crystal & system & method & remark & result \\
\hline
adsorbed Ag2 cluster on otherwise adsorbate-free wurtzite ZnO(10-10) & lowest form found, unreacted with the surface & r2SCAN+rVV10 & this method missed its lab check & island binding energy per atom with respect to well-separated adatoms (> 0 if bound) 0.77 eV; single-atom removal energy, referenced to an isolated adatom on the surface 1.54 eV; formation energy per atom relative to the bulk metal 1.04 eV; energy released per atom on forming the adsorbed cluster from free gas-phase atoms (positive if exothermic) 2.13 eV \\
Mo_6/SiO$_{2}$(101) (α-cristobalite, 4.9 Si-H nm⁻²) & lowest form found, unreacted with the surface & r2SCAN+rVV10 & this method missed its lab check; rests on an intact structure that is metastable against reacting with the surface & island binding energy per atom with respect to well-separated adatoms (> 0 if bound) 2.55 eV; single-atom removal energy, referenced to an isolated adatom on the surface 3.17 eV; formation energy per atom relative to the bulk metal 3.20 eV; energy released per atom on forming the adsorbed cluster from free gas-phase atoms (positive if exothermic) 2.79 eV; binding energy relative to separate adsorbed clusters of 4 and 2 atoms (positive if bound) 4.29 eV; binding energy relative to separate adsorbed clusters of 3 and 3 atoms (positive if bound) 6.68 eV \\
W_6 cluster supported on a WSe$_{2}$ monolayer & lowest form found, unreacted with the surface & PBEsol & the same calculation in r2SCAN+rVV10 missed its lab check; rests on an intact structure that is metastable against reacting with the surface & island binding energy per atom with respect to well-separated adatoms (> 0 if bound) 4.24 eV; single-atom removal energy, referenced to an isolated adatom on the surface 5.97 eV; binding energy relative to separate adsorbed clusters of 4 and 2 atoms (positive if bound) 6.97 eV \\
2-atom Ti cluster on clean Si(100), p(2×2) asymmetric-dimer reconstruction & lowest form found, unreacted with the surface & r2SCAN+rVV10 & this method missed its lab check; may include a change of the surface itself; an atom lies within the surface; rests on an intact structure that is metastable against reacting with the surface; the flat form isn't level & island binding energy per atom with respect to well-separated adatoms (> 0 if bound) -0.41 eV; single-atom removal energy, referenced to an isolated adatom on the surface -0.82 eV; formation energy per atom relative to the bulk metal 0.20 eV; energy released per atom on forming the adsorbed cluster from free gas-phase atoms (positive if exothermic) 4.68 eV \\